| crystal | symmetry | functional | r2SCAN high-frequency relative permittivity |
|---|---|---|---|
| LiGaGeS4 | I-4 | r2SCAN | 4.92 |
| GeF3 | P21/c | r2SCAN | 2.40 |